Computed values

We ran vdW-DF3-opt1 on Pd2Mo2GeSi (Pmc2_1) and found that its cell volume per atom is 14.6 Å³/atom.
We ran SevenNet-0 (machine-learned potential) on Al4Ni2Mn (R-3m) (remark: without LO-TO splitting) and found that its highest Γ-point phonon frequency is 282 cm-1.
When elpasolite YbNaCs2Cl6 ((001) in-plane biaxial strain of -2.4%) is calculated with PET-OMat-S (machine-learned potential), the energy relative to the unstrained structure is 4.922 meV atom⁻¹ and the ⟨σ∥⟩ (tension positive) is -1.100 GPa.
When GaBN2 (P-6m2) (at 4 GPa) is calculated with HSE06+D3, the electron band mass is 0.51 mₑ.